Simulation summary

r2SCAN+rVV10 run on spinel Lu2MgSe4 finished: magnetic moment = 0.0 μB per atom
r2SCAN run on Li5Pd2 (Ibam) finished: density = 3.86 g/cm³, energy above competing phases = 70 meV/atom, cohesive energy = 2.53 eV/atom, states at Fermi level = 0.28 per eV per atom
r2SCAN+rVV10 run on Ag2InAlSe4 (I-4) finished: density = 5.40 g/cm³, energy above competing phases = 1 meV/atom, cohesive energy = 3.55 eV/atom
r2SCAN run on MnHg7O2 (C2/m) finished: volume = 20 Å³ per atom
r2SCAN+U run on FeGa2O3(PO4) (Cm) finished: magnetic moment = 0.0 μB per atom
r2SCAN+U+rVV10 run on Cs2NiCl5 (P4/mmm) finished: magnetic moment = 0.0 μB per atom
PBE run on BaH2B2O3 (P31m) finished: computed band gap = 4.9 eV
r2SCAN run on Sc2HfTe3 (R-3) finished: density = 7.29 g/cm³, cohesive energy = 4.60 eV/atom, states at Fermi level = 0.82 per eV per atom
r2SCAN run on TiW4C5 (R-3m), no spin finished: volume = 10 Å³ per atom
r2SCAN run on Cs3NbO2(O2)2 (C2) finished: magnetic moment = 0.0 μB per atom
r2SCAN+rVV10 run on CsLiHgSe2 (I-4m2) finished: density = 5.93 g/cm³, energy above competing phases = -36 meV/atom, cohesive energy = 2.77 eV/atom
r2SCAN+rVV10 run on Mn3Rh3S8 (R-3m) finished: volume = 18 Å³ per atom
r2SCAN+U run on manganese orthoborate (Mn3(BO3)2) (Cc) finished: magnetic moment = 0.0 μB per atom
r2SCAN run on Ti2ZnB2 (P-6m2) finished: volume = 12 Å³ per atom
r2SCANh run on La2BiH3 (P-3m1) finished: computed band gap = 1.4 eV
r2SCAN+rVV10 run on Sr4Ca5 (P-3m1) finished: formation energy = 0.0 eV per atom
r2SCAN+rVV10 run on Pb2Mn3Ge2O12 (R-3) finished: volume = 14 Å³ per atom
HSE06 run on HoHBr2 (P63/mmc) (remark: 4f levels left out) finished: computed least direct gap = 4.67 eV
r2SCAN run on Be2VN3 (Cmc21) finished: magnetic moment = 0.0 μB per atom
r2SCAN run on hexagonal yttrium orthoaluminate finished: density = 4.63 g/cm³, energy above competing phases = 113 meV/atom, cohesive energy = 6.77 eV/atom; vs lab value: YAlO3 (perovskite, Pnma): density 5.37 g/cm³ (single crystal)
PBE run on LiMnF3 (Pna21) finished: density = 3.00 g/cm³, energy above competing phases = 22 meV/atom, cohesive energy = 4.35 eV/atom
r2SCAN run on MnRuOs3 (Pmma) finished: largest atomic moment = 3.42 μB, magnetisation = 0.00 T, size of the spin polarisation at Fermi level = 0.0 %, lead of parallel spins over the best other order = -262 meV per magnetic atom
r2SCAN+rVV10 run on KCuF4 (P4/mbm) finished: magnetic moment = 0.0 μB per atom
diffusion Monte Carlo on cohesion (with LDA's fixed nodes, against r2SCAN+rVV10) run on SO2 (Aea2) finished: correction by diffusion Monte Carlo to the cohesive energy = -0.23 eV per atom